DFT-r2SCAN predicts that an O atom (bonded to 1 Ga and 2 Zn; to 1 In, 1 Ga and 2 Zn without the defect; 3.81 Å from the defect) at interstitial H (charge -1; as a hydroxyl; nearest metals Ga at 2.3 Å, In at 2.8 Å, In at 2.9 Å, In at 3.2 Å and In at 3.3 Å) in InGaZnO₄ in the amorphous phase (remark: not checked against measurements; a learned potential made the glass; it may ionize in a larger cell; metals trap two of the electrons, and in HSE06 such forms are almost never as stable as charge +1; without the cell's charged background, about 0.2 eV higher per unit of positive charge; with the core hole its sign may differ) has an O 1s binding energy shift without final-state effects, relative to the O average in the defect-free film of -0.12 eV and an initial-state O 1s core-level binding energy shift relative to the same atom in the defect-free structure of -1.25 eV.